## Mg2CdO3 (P-3m1)
rSCAN results
formation energy per atom: -2.35 eV atom⁻¹

## Ba2Zn2SnAs (P-6m2)
AM05 results
formation energy per atom: -0.58 eV atom⁻¹

## B4N2PAs (R3m)
HSE06 results
formation energy per atom: -0.14 eV atom⁻¹

## ordered W0.5Mo1.5Nb (P4/mmm)
PBEsol results
formation energy per atom: -0.10 eV atom⁻¹

## AlGa2Rh3 (P4/mmm)
BEEF-vdW results
formation energy per atom: -0.81 eV atom⁻¹

## HfZr3Ag2 (P4mm)
r2SCAN+D3(BJ)-ATM results
formation energy per atom: -0.10 eV atom⁻¹

## In3AlN2P2 (Amm2)
MS1 results
formation energy per atom: -0.10 eV atom⁻¹

## Ba2CN2Br2 (C2/m)
SG4 results
formation energy per atom: -1.46 eV atom⁻¹

## In3Al4P4As3 (R3m)
rMS-RPBEl results
remark: doubtful: it includes the strain energy of another functional's geometry
formation energy per atom: -0.40 eV atom⁻¹

## Zn4Mg2S5Se (Pmm2)
r2SCAN results
formation energy per atom: -0.97 eV atom⁻¹

## CaLi2OSe (P4/mmm)
BLYP results
formation energy per atom: -2.03 eV atom⁻¹

## CuAuGaBO4 (I-4)
r2SCAN+D4 results
formation energy per atom: -1.33 eV atom⁻¹

## Zr3S4Se2 (Cm)
rVV10 results
formation energy per atom: -1.57 eV atom⁻¹

## ZnPb3SSe3 (Amm2)
MS1 results
formation energy per atom: -0.45 eV atom⁻¹

## Al3NiRh2Ti2Hf (Amm2)
PBEsol results
formation energy per atom: -0.73 eV atom⁻¹

## HgGa4P4Se (R3m)
PBEsol results
formation energy per atom: -0.35 eV atom⁻¹

## Hg3S2Se (Cmc21)
MS2 results
remark: doubtful: it includes the strain energy of another functional's geometry
formation energy per atom: -0.13 eV atom⁻¹

## BeMgPH (P3m1)
PBEsol results
formation energy per atom: -0.35 eV atom⁻¹

## Pt3Si (Pm-3m)
PBEsol results
formation energy per atom: -0.37 eV atom⁻¹
experiment: Pt3Si (phase not stated): formation enthalpy -210.9 kJ/mol

## CsSbF6 (Fm-3m)
PET-MAD-S 1.6 (machine-learned potential) results
formation energy per atom: -2.75 eV atom⁻¹

## HfZr2Ti3Al6 (C2/m)
PBEsol results
formation energy per atom: -0.41 eV atom⁻¹

## PtTiSSe3 (P3m1)
HSE06 results
remark: doubtful: it includes the strain energy of another functional's geometry
formation energy per atom: -0.86 eV atom⁻¹

## Al2AgZn (P4/mmm)
HSE06 results
remark: doubtful: it includes the strain energy of another functional's geometry
formation energy per atom: 0.04 eV atom⁻¹

## NiPdGeSi (Pmn21)
MS-PBEl results
remark: doubtful: it includes the strain energy of another functional's geometry
formation energy per atom: -0.44 eV atom⁻¹

## Sc2SSe2 (C2/m)
optB88-vdW results
remark: doubtful: it includes the strain energy of another functional's geometry
formation energy per atom: -1.91 eV atom⁻¹

## AuYP (P-6m2)
HSE06 results
formation energy per atom: -1.04 eV atom⁻¹

## CaLaPt (Cmcm)
r2SCAN results
formation energy per atom: -0.84 eV atom⁻¹

## Sn4Pb2TeSe5 (C2)
PET-OMAD-S (machine-learned potential) results
formation energy per atom: -0.44 eV atom⁻¹

## WSi2C3 (P3m1)
r2SCAN results
formation energy per atom: 0.06 eV atom⁻¹

## PdScP (P-62m)
HSE06 results
formation energy per atom: -1.44 eV atom⁻¹

## PbGe3Te8 (P422)
HSE06 results
formation energy per atom: 0.04 eV atom⁻¹

## TaInO4 (F-43m)
MS-PBEl results
formation energy per atom: -2.13 eV atom⁻¹